Simulation summary

| Compound | Space group | Functional | D(E) averaged from about 0.2 eV below to about 0.2 eV above E_F [states/eV per atom] | Near-E_F spin polarization [%] | Largest atomic spin magnetic moment [Bohr magnetons] |
|---|---|---|---|---|---|
| CuNi2Co3 | P4/mmm, #123 | WC | 1.078 | -71.37 | 1.716 |